the decomposition of surface-bound CH3OH to surface-bound CH3O and H on Mo(321) with 3.0 coadsorbed (CH3)3CN per nm² (1.67 nm² cell) was studied in rev-vdW-DF2 (remark: the layer has a lower arrangement that the search missed; the search may have missed a lower arrangement of the layer), where its transition-state O–H bond length for the bond being broken equals 1.31 Å, its rigid-slab imaginary frequency at the first-order saddle point, given as a positive number equals 1338 cm-1, its total net Bader charge of the adsorbed species in the TS geometry equals -0.46 e and its zero-point energy contribution to the forward activation barrier equals -0.22 eV. C migration by the interstitial mechanism in Ti5Si3 [P63/mcm] was studied in RPBE on rescaled r²SCAN geometries (remark: not checked against measurements; a lower path may have been missed), where its activation barrier for 3D migration neglecting zero-point vibrational energy equals 3.60 eV and its activation energy for three-dimensional migration including r2SCAN zero-point energy equals 3.58 eV.